crystal & space group & system & theory & remark & result \\
\hline
β-Ga₂O₃ & C2/m, #12 & Li dopant on a Ga site adjacent to a Fe dopant on a Ga site, charge -2, spin 5/2, on the Ga site with 6 O at a mean 2.00 Å and the Ga site with 6 O at a mean 2.00 Å, about C1 symmetry, nucleus: O with 2 Ga at 1.81 to 1.93 Å, 1 Fe at 2.01 Å and 1 Li at 2.28 Å, 2.01 Å from the atom with the most spin & r²SCAN on HSE06 geometries & in a test radical the isotropic part was over 25% off the all-electron value & a_iso(¹⁷O) -15.0 MHz; anisotropic ¹⁷O hyperfine coupling constant b (A∥ = a + 2b) -2.60 MHz \\
GaN(0001), 3/4 OH- and 1/4 H₂O-terminated at the surface Ga atoms & - & reaction O-H* + SiH3(NiPr2) → O-SiH3* + HNiPr2 (first ligand exchange), 1.05 nm² surface cell & transition-state theory on HSE06-D3(BJ)//r²SCAN+rVV10 & r2SCAN+rVV10 missed its lab check on barriers; other bonds change too; the polar slab has an unscreened field; this method's largest rise lies between other states & log10 of the rate coefficient in s⁻¹ for the barrier crossing out of an intermediate at 100 °C 9.5; log10 of the rate coefficient in s⁻¹ for the barrier crossing out of an intermediate at 200 °C 10.1; log10 of the rate coefficient in s⁻¹ for the barrier crossing out of an intermediate at 300 °C 10.5; log10 of the rate coefficient in s⁻¹ for the barrier crossing out of an intermediate at 400 °C 10.8 \\
rutile GeO₂ & P4₂/mnm, #136 & Si dopant on a Ge site adjacent to an As dopant on a Ge site, charge +1, atom: As with 6 O at 1.83 to 1.86 Å, part of the defect & r2SCAN & - & QTAIM atomic charge of As in the ground state 2.79 e \\
a-InZnO (In:Zn = 1:3) & - & H atom (of a hydroxyl; nearest O at 0.974 and 2.13 Å; its O has Zn at 2.07 Å (which has 4 O), In at 2.22 Å (6 O), In at 2.35 Å (6 O)) at interstitial H (charge +1; as a hydroxyl; nearest metals Zn at 2.4 Å, In at 2.5 Å, Zn at 2.5 Å, In at 2.6 Å and Zn at 3.0 Å) & HSE06 on r²SCAN geometries & such values missed their lab check, which had only other elements; a learned potential made the glass & ²H quadrupole coupling constant C_Q 0.280 MHz; electric-field-gradient (EFG) asymmetry η 0.02 \\